WMo2AlN4 in P3m1, neutral N vacancy (next to 1 Mo and 3 W), vs. pure elements, 32 atoms/cell; r2SCAN; defect formation enthalpy ΔH_f: 1.13 eV